Simulation summary

Crystal  Case  Functional  Remark  ¹⁷O quadrupole coupling constant (C_Q) [MHz]  Asymmetry parameter of the nuclear quadrupole interaction
amorphous InGaZnO4 (cooled at 270 K/ps)  O atom (bonded to 1 In, 1 Ga and 1 Zn; 3.40 Å from the defect) at an O vacancy holding two H (charge +2; as one H on metal and a hydroxyl; the missing O was bonded to 2 In and 1 Ga; nearest metals Ga at 1.8 Å, In at 2.4 Å, Zn at 2.9 Å, In at 3.0 Å and In at 3.7 Å)  r²SCAN  such values missed their lab check; a learned potential made the glass; the sign means little, as η is near 1  4.08  0.92